Simulation summary

[PET-OMat-S (machine-learned potential)] Br1 C2 Y3 (space group P-3m1, no. 164), +1.5% biaxial strain in the (0001) plane, other dimensions held: softest optical mode frequency at q = 0 (negative if unstable) = 52.33 cm^-1
[GFN1-xTB (tight binding)] Ti2CN (space group P4/mmm), +0.8% uniaxial strain along [100]: softest optical mode frequency at q = 0 (negative if unstable) = 227.3 cm^-1
[DFT (LDA)] cubic perovskite rubidium germanium bromide: softest optical mode frequency at q = 0 (negative if unstable) = 16.86 cm^-1
[DFT-PBEsol] B2 ruthenium monosilicide, -1.5% uniaxial strain along [001]: softest optical mode frequency at q = 0 (negative if unstable) = 245.3 cm^-1